Computed values

Crystal  Space group  Case  Functional  Remark  WF [eV]
Ti5MoMn6  -  (001) thin film, ~12 Å slab cut parallel to the {110} planes of the cubic parent structure  r2SCAN  doubtful  4.44
CaZrP(1 0 0) surface  P4/nmm  d_slab = 14.4 Å  MGGAC  -  3.61
La3Mn2N5  Immm  (010) surface, 5.6 Å film  HSE12s  not the ground state; doubtful: this k-mesh is coarse for a metal  3.16
Mg2Pd3Sn(10-10) surface  P-3m1  d_slab = 15.6 Å  r2SCAN  -  3.78
half-Heusler DyPtSb(1 1 0) surface  -  d_slab = 4.6 Å  PBEsol  -  3.47
VTa2NbC4  R-3m  (11-20) surface, 6.2 Å film  PBEsol  -  4.25
CaWF6  Fm-3m  (001) surface, 12.6 Å film  TM  -  3.47
Ba2TaO4(0 0 1) surface  I4/mmm  d_slab = 6.6 Å  r2SCAN  -  2.58
Zr2Ni2GaSb(1 1 0) surface  I-42d  d_slab = 10.5 Å  LDA  -  4.09
ScZrN2(11-20) surface  R-3m  d_slab = 6.4 Å  HSE06  -  2.58
VPd3(0001) surface  P63/mmc  d_slab = 6.6 Å  PBEsol  -  5.09
ScHfIrCu(1 1 0) surface  F-43m  d_slab = 4.5 Å  HSE06  -  3.58
MoSi2-type Au2Al(1 0 1) surface  -  d_slab = 9.3 Å  MS0  -  4.64
LuAu3(1 0 0) surface  Pmmn  d_slab = 4.9 Å  r2SCAN  -  4.34
YPt2Cu(1 0 0) surface  I4/mmm  d_slab = 6.1 Å  HSE03  -  3.72
lithium platinate(0 1 0) surface  C2/m  d_slab = 13.5 Å  OFR2  -  5.13